4H-SiC, nearest-neighbor V<sub>Si</sub>–V<sub>C</sub> pair, hk pair with h on the C sublattice and k on the Si sublattice, net magnetic moment 0 μB when the charge is -2 and 1 μB when it is -3 by HISS (remark: such values missed their lab check) -> vertical defect-to-conduction-band transition energy, initial charge -3 0.86 eV, vertical emission energy for radiative hole capture at charge state -3 2.83 eV
beta-Ga<sub>2</sub>O<sub>3</sub> in C2/m, nearest-neighbor H<sub>i</sub>–V<sub>O</sub> pair, 4-fold Ga-coordinated O site, mean distance 2.01 Å, total magnetic moment 0 μB for q = +3 and 1 μB for q = +2, metastable configuration for q = +2 by HSE06 (remark: one charge is never the lowest (negative U); the pair isn't bound at some charges; such energies were too low in their lab check) -> vertical defect-to-conduction-band transition energy, initial charge +2 1.71 eV
hexagonal La<sub>2</sub>O<sub>3</sub> in P-3m1, V<sub>O</sub> center, 6-fold La-coordinated O site, mean distance 2.73 Å, total magnetic moment 0 μB for q = 0 and 1 μB for q = -1 by HISS (remark: one charge is never the lowest (negative U); such values missed their lab check) -> vertical defect-to-conduction-band transition energy, initial charge -1 1.21 eV
monoclinic HfO2 in P21/c, Ir on Hf's site, net spin 1 μB at charge -4 and 0 μB at charge -5, in a metastable form at charge -5 by DD-r2SCAN (remark: one charge is never the lowest (negative U); an unsure charge correction; such values missed their lab check) -> vertical defect-to-conduction-band transition energy, initial charge -5 2.15 eV
wurtzite GaN in P63mc, Sn on Ga's site next to a vacancy of N, net spin 0 μB at charge +2 and 1 μB at charge +1 by HSE06 (remark: such energies were too low in their lab check) -> vertical defect-to-conduction-band transition energy, initial charge +1 1.46 eV, vertical emission energy for radiative hole capture at charge state +1 1.75 eV
monoclinic ZrO<sub>2</sub> in P2<sub>1</sub>/c, Te<sub>O</sub> center, 4-fold Zr-coordinated O site, mean distance 2.21 Å, total magnetic moment 0 μB for q = +6 and 1 μB for q = +5 by HSE06 (remark: it has rearranged away from the named sites; one charge is never the lowest (negative U); an unsure charge correction; the host also self-traps holes; such energies were too low in their lab check) -> vertical photoionisation energy for hole release from charge state +6 3.65 eV
Ge-I, Ag<sub>Ge</sub> center, M<sub>tot</sub> = 1 μ_B at q = -2, M<sub>tot</sub> = 0 μ_B at q = -3 by HSE06 (remark: such energies were too low in their lab check) -> vertical defect-to-conduction-band transition energy, initial charge -3 0.11 eV, vertical emission energy for radiative hole capture at charge state -3 0.68 eV
α-Al<sub>2</sub>O<sub>3</sub> in R-3c, P<sub>Al</sub> center, M<sub>tot</sub> = 1 μ_B at q = -3, M<sub>tot</sub> = 0 μ_B at q = -4 by HSE06 (remark: one charge is never the lowest (negative U); an unsure charge correction; such energies were too low in their lab check) -> vertical defect-to-conduction-band transition energy, initial charge -4 2.80 eV, vertical emission energy for radiative hole capture at charge state -4 5.32 eV
beta-Si<sub>3</sub>N<sub>4</sub>, nearest-neighbor H<sub>i</sub>–C<sub>Si</sub> pair, M<sub>tot</sub> = 0 μ_B at q = -1, M<sub>tot</sub> = 1 μ_B at q = -2 by HISS (remark: it has rearranged away from the named sites; one charge is never the lowest (negative U); such values missed their lab check) -> vertical defect-to-conduction-band transition energy, initial charge -2 3.47 eV, vertical emission energy for radiative hole capture at charge state -2 3.16 eV
ZnGaInO<sub>4</sub> in P2/m, Re<sub>Ga</sub> center, cation-ordered cell, M = 2 μB at charge +2, M = 3 μB at charge +1 by r²SCAN (remark: one charge would lose its carrier to a band; such energies were too low in their lab check) -> vertical defect-to-conduction-band transition energy, initial charge +1 1.13 eV, vertical emission energy for radiative hole capture at charge state +1 0.66 eV
quartz (SiO<sub>2</sub>) in P3<sub>2</sub>21, K<sub>i</sub> center, M<sub>tot</sub> = 0 μ_B at q = +1, M<sub>tot</sub> = 1 μ_B at q = 0 by DD-r2SCAN (remark: one charge is never the lowest (negative U); such values missed their lab check) -> vertical defect-to-conduction-band transition energy, initial charge 0 4.85 eV, vertical emission energy for radiative hole capture at charge state 0 5.73 eV
zinc-blende GaP in F-43m, O on P's site next to Zn on Ga's site, net spin 0 μB at charge 0 and 1 μB at charge -1 by HISS (remark: one charge is never the lowest (negative U); such values missed their lab check) -> vertical defect-to-conduction-band transition energy, initial charge -1 1.09 eV, vertical emission energy for radiative hole capture at charge state -1 1.45 eV
bixbyite In<sub>2</sub>O<sub>3</sub>, Ni<sub>In</sub> center, 6-fold O-coordinated In site, mean distance 2.18 Å, total magnetic moment 0 μB for q = +1 and 1 μB for q = 0 by HSE06 (remark: a lower electronic state was found; the host also self-traps holes; such energies were too low in their lab check) -> vertical photoionisation energy for hole release from charge state +1 2.13 eV
Si-I, Ge<sub>i</sub> center, M<sub>tot</sub> = 0 μ_B at q = +2, M<sub>tot</sub> = 1 μ_B at q = +1 by DD-r2SCAN (remark: one charge is never the lowest (negative U); such values missed their lab check) -> vertical defect-to-conduction-band transition energy, initial charge +1 0.67 eV, vertical emission energy for radiative hole capture at charge state +1 0.48 eV
zincite (ZnO), nearest-neighbor V<sub>O</sub>–V<sub>O</sub> pair, M<sub>tot</sub> = 1 μ_B at q = +1, M<sub>tot</sub> = 0 μ_B at q = 0 by HSE06 (remark: one charge is never the lowest (negative U); the pair isn't bound at some charges; such energies were too low in their lab check) -> vertical defect-to-conduction-band transition energy, initial charge 0 1.89 eV, vertical emission energy for radiative hole capture at charge state 0 0.66 eV
ZrHfO<sub>4</sub> in Pc, Cu<sub>Hf</sub> center, spin magnetic moments of 3 and 4 μB in charge states +2 and +1, respectively, metastable in charge state +2 by DD-r2SCAN (remark: the same atoms are lower as another defect; may be a broken-symmetry spin state; one charge is never the lowest (negative U); the spin is unsure; the host also self-traps holes; such values missed their lab check) -> vertical photoionisation energy for hole release from charge state +2 2.09 eV